Simulation summary

We ran r2SCAN+rVV10 on a Sb1 Sc1 Te3(102) slab (Pnma, no. 62) (top layer Te, then Sc) and found that its empty surface states below conduction bottom is 0.19 eV and its tensile surface stress averaged over directions is 0.2 N/m. When a substitutionally disordered alloy of CuB0.875In0.125S2 (I-42d, no. 122) is calculated with r²SCAN, the volume is 15 Å³ per atom. We ran r2SCAN+rVV10 on the (101) surface of K2NaAlP2 (Ibam) (ending in P over K2NaAl) and found that its surface energy is 0.6 J/m². When a Ba3 O9 Ti1 Zr2(01-11) slab (P-3m1, no. 164) (top layer Zr2TiO6, then Ba3O3, from the bulk band edges) is calculated with HSE06, the ionization energy is 6.7 eV. When a random alloy of Cu2ZnSi0.75Sn0.25S4 (Pmn21) is calculated with HSE06, the calculated band gap with spin-orbit coupling is 2.07 eV and the calculated gap bowing is 1.26 eV. We ran HSE06 on an Ag1 As1 Ba1 S3(001) slab (C2/m, no. 12) (top layer Ba, then AsS2, from the bulk band edges) and found that its electron affinity is 2.8 eV. When Al on Hf's site in Sr2Hf3O8 (C2/m) (site 4h at 0 0.26 0.5) is calculated with HSE06, the transition level above valence band (+2/+1) is 0.60 eV, the transition level below conduction band (+2/+1) is 5.35 eV, the transition level above valence band (+1/-1) is 1.11 eV and the transition level below conduction band (+1/-1) is 4.85 eV. When antisite Ga on the Nb sublattice in Ga1 Nb1 O6 Sr2 (I4/m, no. 87) is calculated with HSE06, the transition level above valence band (-1/-2) is 0.83 eV and the transition level below conduction band (-1/-2) is 4.13 eV. We ran r2SCAN with HSE06 band edges on interstitial O in Mg1 O4 S1 (Cmcm, no. 63) and found that its zero phonon line (hole capture at charge -2) is 4.02 eV, its relaxation energy (hole capture at charge -2) is 1.61 eV, its emission peak if radiative (hole capture at charge -2) is 2.41 eV and its emission width at 300 K (hole capture at charge -2) is 0.80 eV. We ran r²SCAN on a Ca4 S5 Y1(001) slab (I4/mmm, no. 139) (top layer CaS, then CaS and YS) and found that its work function is 2.2 eV. We ran r²SCAN on a Mg2 S2 Se1 Zn1(100) slab (Cmc2_1, no. 36) (top layer S, then Mg, from the bulk band edges) and found that its ionization energy is 6.5 eV. We ran r²SCAN on a C1 Dy3 Sn1(111) slab (Pm-3m, no. 221) (top layer half a layer of C, then Dy3Sn) and found that its work function is 3.9 eV. When As incorporated on the S sublattice in Ga1 S1 (P-6m2, no. 187) (site 2i at 2/3 1/3 0.15, in the growth that favours it most) is calculated with r2SCAN+rVV10 with HSE06 band edges, the formation energy with Fermi level at valence band top (charge 0) is 1.42 eV and the formation energy with Fermi level at valence band top (charge -1) is 1.92 eV. When antisite Si on the Mg sublattice in olivine-type Mg2SiS4 (site 4a at 0 0 0, in the growth that favours it most) is calculated with r2SCAN with HSE06 band edges, the formation energy with Fermi level at valence band top (charge +2) is -1.75 eV, the formation energy with Fermi level at valence band top (charge +1) is -0.11 eV, the formation energy with Fermi level at valence band top (charge 0) is 1.84 eV, the formation energy with Fermi level at valence band top (charge -1) is 6.12 eV and the formation energy with Fermi level at valence band top (charge -2) is 10.21 eV. When Co incorporated on the In sublattice in Al4 In1 Sb5 (Imm2, no. 44) is calculated with r2SCAN+rVV10 with HSE06 band edges, the transition level above valence band (0/-1) is 0.03 eV, the transition level below conduction band (0/-1) is 1.57 eV, the transition level above valence band (-1/-2) is 1.35 eV and the transition level below conduction band (-1/-2) is 0.25 eV. We ran r2SCAN+rVV10 with HSE06 band edges on Br on S's site in InSiS3 (C2/m) (site 4i at 0.43 0 0.74, in the growth that favours it most) (remark: further charges may be stable) and found that its formation energy with Fermi level in mid gap is 0.64 eV. When a P2 S7 Zr1(111) slab (Fddd, no. 70) (top layer 2 S, then S, P and 2 S, from the bulk band edges) is calculated with HSE06, the ionization energy is 6.8 eV. We ran HSE06 on an orthorhombic Ni4Nb2O9(101) slab (Pbcn, no. 60) (top layer O (out of 5 O), then O, Ni, 4 O (out of 5 O), Nb, Ni, Ni2Nb, 6 O, Ni2Nb, Ni, Nb and 5 O, from the bulk band edges) and found that its ionization energy is 7.7 eV. We ran HSE06 on Mg3(PO4)2·8H2O (C2/c, no. 15) and found that its calculated layer band gap is 6.41 eV. When a N2 Ti1 Zr1(10-11) slab (R-3m, no. 166) (top layer half a layer of Ti, then N) is calculated with r²SCAN, the outer atoms move out from slab middle (Ti) is -0.34 Å. When antisite N on the Mo sublattice in rocksaline MgMoN2 is calculated with r2SCAN with HSE06 band edges, the unpaired electrons (charge 0) is 1, the unpaired electrons (charge -1) is 0.00 and the unpaired electrons (charge -2) is 1. When Cu1 Ir1 Sr2 (R3m, no. 160) is calculated with r2SCAN+rVV10, the volume is 30 Å³ per atom. We ran r2SCAN+rVV10 with HSE06 band edges on antisite S on the As sublattice in anorpiment (As2S3) (site 2i at 0.19 0.83 0.16) and found that its unpaired electrons (charge +1) is 0.00, its unpaired electrons (charge 0) is 1 and its unpaired electrons (charge -1) is 0.00. When the (100) surface of MgCdTe2 (Pmc21) (ending in CdTe over MgTe, from the bulk band edges) is calculated with HSE06, the ionization energy is 6.1 eV.